We ran DFT-PBEsol on orthorhombic Al3PAs2 (Cmc21) (+3% strain along [010], no Poisson relaxation) and found that its mean nearest-neighbour distance is 2.420 angstrom, its shortest center-to-vertex distance in the P coordination polyhedron is 2.391 angstrom and its d_max from P to its first coordination shell is 2.408 angstrom. We ran DFT-PBEsol on orthorhombic Ti3NbCo12 (Cmmm) (-2.25% biaxial strain parallel to (010), zero out-of-plane strain) and found that its mean nearest-neighbour distance is 2.435 angstrom, its shortest center-to-vertex distance in the Co coordination polyhedron is 2.427 angstrom and its d_max from Co to its first coordination shell is 2.528 angstrom. When trigonal HfTa2Si3C6 (P3m1) (lattice fixed to that of Ta2VSi3C6) is calculated with DFT-PBE, the mean nearest-neighbour distance is 1.932 angstrom and the average distance from the Hf site to its 4 nearest neighbors is 2.087 angstrom. When monoclinic TaVO5 (P2/m) (lattice fixed to that of TaNbO5) is calculated with DFT-r2SCAN, the mean nearest-neighbour distance is 1.855 angstrom and the average distance from the V site to its 6 nearest neighbors is 1.957 angstrom. When hexagonal Cu2ScAlO4 (P-6m2) (+3% biaxial strain parallel to (11-20), zero out-of-plane strain) is calculated with DFT-PBEsol, the mean nearest-neighbour distance is 1.927 angstrom, the shortest center-to-vertex distance in the Sc coordination polyhedron is 2.094 angstrom and the d_max from Sc to its first coordination shell is 2.110 angstrom. When a free-standing 2D crystal of Ta3SnS8 is calculated with DFT-PBEsol, the mean nearest-neighbour distance is 2.471 angstrom, the vertical height h between the lowest and highest atoms is 2.897 angstrom, the cell parameter a is 7.060 angstrom and the average distance from the Ta site to its 6 nearest neighbors is 2.468 angstrom. We ran DFT-r2SCAN on orthorhombic ordered Cd0.5Zn0.5Hf2O5 (Amm2) (lattice fixed to that of CdZnGe4O10) and found that its mean nearest-neighbour distance is 1.918 angstrom and its average distance from the Hf site to its 6 nearest neighbors is 1.990 angstrom. When MgZn2-type HfFe2 (lattice fixed to that of TiFe2) is calculated with DFT-PBE, the mean nearest-neighbour distance is 2.513 angstrom and the average distance from the Hf site to its 16 nearest neighbors is 2.830 angstrom.